compound & space group & functional & result \\
\hline
RbNaZnBr4 & P21/m & r2SCAN+rVV10 & Rb 4p orbital occupancy per atom 6.0; occupied Rb 4p band centre relative to the VBM -9.37 eV; Zn 3d orbital occupancy per atom 10; occupied Zn 3d band centre relative to the VBM -5.42 eV; Br 4p orbital occupancy per atom 5.7; occupied Br 4p band centre relative to the VBM -1.29 eV \\
CaAu4Ga4 & P42/nmc & r2SCAN & Au 5d orbital occupancy per atom 9.6; gold 5d band centre (filled states only, Fermi level at zero) -5.25 eV; Ga 4s orbital occupancy per atom 1.3; gallium 4s band centre (filled states only, Fermi level at zero) -6.64 eV; Ga 4p orbital occupancy per atom 2.4; gallium 4p band centre (filled states only, Fermi level at zero) -3.83 eV \\
LaNiC2 & Cc & r2SCAN & La 5d orbital occupancy per atom 2.0; lanthanum 5d band centre (filled states only, Fermi level at zero) -3.70 eV; La 4f orbital occupancy per atom 0.2; lanthanum 4f band centre (filled states only, Fermi level at zero) -2.99 eV; Ni 3d orbital occupancy per atom 8.7; nickel 3d band centre (filled states only, Fermi level at zero) -2.76 eV \\
Mg6ZnIn3 & P21/m & r2SCAN & Zn 3d orbital occupancy per atom 10; zinc 3d band centre (filled states only, Fermi level at zero) -7.54 eV; In 5s orbital occupancy per atom 1.6; indium 5s band centre (filled states only, Fermi level at zero) -5.57 eV; In 5p orbital occupancy per atom 3.2; indium 5p band centre (filled states only, Fermi level at zero) -2.95 eV \\
Ba5GeBi2 & Pnma & r2SCAN+rVV10 & Ba 5p orbital occupancy per atom 6.0; occupied Ba 5p band centre relative to the VBM -13.70 eV; Ge 4s orbital occupancy per atom 1.7; occupied Ge 4s band centre relative to the VBM -6.74 eV; Ge 4p orbital occupancy per atom 4.3; occupied Ge 4p band centre relative to the VBM -0.51 eV \\
TeOF2 & Pca21 & r2SCAN+rVV10 & F 2p orbital occupancy per atom 5.6; occupied F 2p band centre relative to the VBM -3.55 eV \\
La2Ir3Pd2B4 & Fmmm & r2SCAN & La 5d orbital occupancy per atom 2.1; lanthanum 5d band centre (filled states only, Fermi level at zero) -3.28 eV; La 4f orbital occupancy per atom 0.2; lanthanum 4f band centre (filled states only, Fermi level at zero) -2.58 eV; Ir 5d orbital occupancy per atom 7.8; iridium 5d band centre (filled states only, Fermi level at zero) -4.08 eV \\
V8Cr2Mn & C2/m & r2SCAN & V 3d orbital occupancy per atom 4.0; vanadium 3d band centre (filled states only, Fermi level at zero) -1.53 eV; Cr 3d orbital occupancy per atom 5.2; chromium 3d band centre (filled states only, Fermi level at zero) -1.69 eV; Mn 3d orbital occupancy per atom 6.0; manganese 3d band centre (filled states only, Fermi level at zero) -1.73 eV \\